When the reaction C2H5* → H* + C2H4(g) (β-hydride elimination; the group's β H atom goes to a surface Si atom that is two bonds from its site) at the two atoms of one dimer (Si-C2H5 and Si-H) on otherwise clean Si(001)-2×1 (2.36 nm² cell) is calculated with transition-state theory on HSE06-D3(BJ)//r²SCAN+rVV10 (remark: not checked against measurements; a state with two lone dangling bonds may have a lower, spin-polarized form), the log10 of the rate constant of crossing the barrier in s⁻¹ (400 °C) is -1.4, the log10 of the rate constant of crossing the barrier in s⁻¹ (600 °C) is 2.0, the log10 of the rate constant of crossing the barrier in s⁻¹ (800 °C) is 4.1 and the log10 of the rate constant of crossing the barrier in s⁻¹ (1000 °C) is 5.6.